{"compound": "(100)-oriented MgMnPd6 surface", "space_group": "I4mm", "system": "7.8 Å thick layer", "method": "hybrid DFT (HSE06)", "magnetization M [μB/atom]": 0.70}
{"compound": "scheelite-type samarium vanadate", "method": "r2SCAN-L", "magnetization M [μB/atom]": 0.83}
{"compound": "VMn2Zn", "space_group": "P4/mmm", "method": "EV93", "remark": "doubtful", "magnetization M [μB/atom]": 0.74}
{"compound": "(100)-oriented HfFe4Ge2 surface", "space_group": "P42/mnm", "system": "6.9 Å thick layer", "method": "HSE12s", "remark": "doubtful: the cells may be in different spin or electronic states, so their differences needn't come from the stated change", "magnetization M [μB/atom]": 1.72}
{"compound": "Mg2MnI6", "space_group": "P-31m", "method": "SCAN+rVV10", "magnetization M [μB/atom]": 0.56}
{"compound": "Hf2V2C3", "space_group": "C2/m", "system": "(001) surface, 14.9 Å film", "method": "DFT-PBEsol", "magnetization M [μB/atom]": 0.10}
{"compound": "(11-20)-oriented RuTlF6 surface", "space_group": "R-3m", "system": "11.5 Å thick layer", "method": "DFT (LDA)", "magnetization M [μB/atom]": 0.38}
{"compound": "TiAu2", "space_group": "I4/mmm", "method": "SOGGA", "magnetization M [μB/atom]": 0.11}